beta-SiC, carbon–aluminum defect pair (CSi–AlSi), 3C polytype, charge 0, spin 1/2, about Cs symmetry, nucleus: Si with 4 C at 1.88 to 1.93 Å, 3.31 Å from the atom with the most spin, mean of 2 alike | HSE (remark: the isotropic part lacks core polarization) | ²⁹Si a_iso 4.93 MHz | b(²⁹Si) (A∥ = a + 2b) -0.25 MHz
hafnon (HfSiO₄), silicon vacancy (VSi), charge +2, spin 2, about Cs symmetry, nucleus: Si with 5 O at 1.65 to 1.86 Å, part of the defect, 3.28 Å from the atom with the most spin | DD-PBE0 on HSE06 geometries (remark: a lower, rearranged state exists; the state is in doubt; the isotropic part lacks core polarization) | ²⁹Si a_iso 10.3 MHz | b(²⁹Si) (A∥ = a + 2b) -0.13 MHz
diamond cubic Si (Fd-3m), Ag on Si's site, charge +1, spin 1, about Cs symmetry, nucleus: Si with 4 Si at 2.34 to 2.38 Å, 6.09 Å from the atom with the most spin | PBEsol on HSE06 geometries (remark: the ground state is unsure; the isotropic part lacks core polarization) | ²⁹Si a_iso -2.98 MHz | b(²⁹Si) (A∥ = a + 2b) -1.38 MHz
zinc-blende SiGe (F-43m), Au on Si's site, an ordered alloy, charge 0, spin 1/2, about Cs symmetry, nucleus: Si with 4 Ge at 2.35 to 2.40 Å, 4.78 Å from the atom with the most spin | HSE (remark: not the lowest state that a search found; the ground state is unsure; sensitive to the k-mesh; rough, as it's sensitive to the k-mesh; the isotropic part lacks core polarization) | ²⁹Si a_iso 9.02 MHz | b(²⁹Si) (A∥ = a + 2b) 1.80 MHz
α-quartz SiO2 (P3221), Al on Si's site next to interstitial Na, charge +1, spin 1/2, about C1 symmetry, nucleus: Si with 4 O at 1.60 to 1.62 Å, 3.57 Å from the atom with the most spin | r2SCAN on HSE06 geometries (remark: HSE06, which gave the structure, may spread the hole too far; the isotropic part lacks core polarization) | ²⁹Si a_iso 12.2 MHz | b(²⁹Si) (A∥ = a + 2b) -0.39 MHz
sinoite (Si₂N₂O), vanadium atom occupying a silicon lattice site, charge -2, spin 3/2, about C1 symmetry, nucleus: Si with 1 O at 1.64 Å and 3 N at 1.65 to 1.75 Å, 3.06 Å from the atom with the most spin | PBEsol on HSE06 geometries (remark: the isotropic part lacks core polarization) | ²⁹Si a_iso -9.61 MHz | b(²⁹Si) (A∥ = a + 2b) -0.50 MHz